Simulation summary

1. Lu3AlO6 (space group Pm): PBE (remark: doubtful) hole eff. mass (directional harmonic avg.) 1.430 m_e
2. lanthanum scandium oxide (LaScO3) (space group P3m1, no. 156): r2SCAN hole eff. mass (directional harmonic avg.) 2.019 m_e
3. GeSi3O8 (space group C2, no. 5), (001) biaxial strain, ε = -1%: PBE+D3(BJ) hole eff. mass (directional harmonic avg.) 2.507 m_e
4. Cs2Cu2TiSe4 (space group P42/mcm), at 1 GPa: PBE (remark: doubtful) hole eff. mass (directional harmonic avg.) 1.417 m_e